{"compound": "hexagonal Pd₂Cu₃In₃", "space_group": "P-62m", "method": "DFT (PBEsol)", "density of states within about 0.2 eV of the Fermi level [states/eV per atom]": 0.217}
{"compound": "orthorhombic Ta₂NbAsB₂", "space_group": "Amm2", "method": "LDA (VWN)", "density of states within about 0.2 eV of the Fermi level [states/eV per atom]": 0.769}
{"compound": "trigonal ordered Ba₀.₅Ca₀.₅AuBi", "space_group": "P-3m1", "system": "on the lattice of BaCaAu2Sb2", "method": "WC", "density of states within about 0.2 eV of the Fermi level [states/eV per atom]": 0.148}
{"compound": "tetragonal Y₄MoAl₃", "space_group": "I4/mmm", "system": "on the lattice of Sc4MoAl3", "method": "DFT-LDA", "density of states within about 0.2 eV of the Fermi level [states/eV per atom]": 0.690}
{"compound": "rhombohedral MgSc₂Se", "space_group": "R-3m", "method": "hybrid DFT (HSE06)", "density of states within about 0.2 eV of the Fermi level [states/eV per atom]": 0.616, "mean Fermi velocity [10⁵ m/s]": 4.141, "shear modulus (Hill average) [GPa]": 29.25, "Young's modulus (Hill average) [GPa]": 75.17, "elastic constant C11 [GPa]": 111.5, "elastic constant C12 [GPa]": 27.35}
{"compound": "tetragonal ordered Mg₀.₂₅Cd₀.₂₅Zn₀.₅", "space_group": "I4/mmm", "method": "DFT-LDA", "density of states within about 0.2 eV of the Fermi level [states/eV per atom]": 0.304}
{"compound": "Mo2Mn3Si", "space_group": "R-3m", "system": "on the lattice of Nb2Mn3Si", "method": "DFT (PBEsol)", "density of states within about 0.2 eV of the Fermi level [states/eV per atom]": 1.097, "spin polarisation near the Fermi level [%]": 35.30, "largest spin moment on one atom [μB]": 1.363}
{"compound": "cubic Pd₃In", "space_group": "Pm-3m", "system": "-1.5% biaxial strain in the (111) plane", "method": "hybrid DFT (HSE06)", "remark": "doubtful: the k-mesh, or the interpolation on it, may be too coarse", "density of states within about 0.2 eV of the Fermi level [states/eV per atom]": 0.494}
{"compound": "AgSb3", "space_group": "P4/mmm", "system": "on the lattice of AgIn3", "method": "PBEsol+D3(BJ)", "density of states within about 0.2 eV of the Fermi level [states/eV per atom]": 0.516, "mean Fermi velocity [10⁵ m/s]": 8.800}
{"compound": "tetragonal LaSi₂Al₂", "space_group": "I4/mmm", "method": "SCAN", "density of states within about 0.2 eV of the Fermi level [states/eV per atom]": 0.477}
{"compound": "monoclinic Sr₂SnSiGe", "space_group": "Pm", "method": "r²SCAN+SOC", "density of states within about 0.2 eV of the Fermi level [states/eV per atom]": 0.298}
{"compound": "RuAl", "space_group": "P4mm", "method": "DFT (PBEsol)", "density of states within about 0.2 eV of the Fermi level [states/eV per atom]": 0.711}
{"compound": "rutile-type IrO₂", "system": "-1% uniaxial strain along [100]", "method": "hybrid DFT (HSE06)", "density of states within about 0.2 eV of the Fermi level [states/eV per atom]": 0.374, "energy relative to the unstrained cell [meV/atom]": 0.404, "uniaxial stress, positive in tension [GPa]": -1.227}
{"compound": "tetragonal V₂MoPd", "space_group": "P4/mmm", "method": "PBEsol+SOC", "density of states within about 0.2 eV of the Fermi level [states/eV per atom]": 1.177, "mean Fermi velocity [10⁵ m/s]": 2.742}
{"compound": "tetragonal Hf₂NbBi", "space_group": "P4/mmm", "method": "HISS", "density of states within about 0.2 eV of the Fermi level [states/eV per atom]": 0.496, "mean Fermi velocity [10⁵ m/s]": 5.314, "shear modulus (Hill average) [GPa]": 69.56, "Young's modulus (Hill average) [GPa]": 177.3, "elastic constant C11 [GPa]": 214.7, "elastic constant C12 [GPa]": 101.6}
{"compound": "rhombohedral Mo₄N₃", "space_group": "R-3m", "method": "SOGGA", "density of states within about 0.2 eV of the Fermi level [states/eV per atom]": 0.617}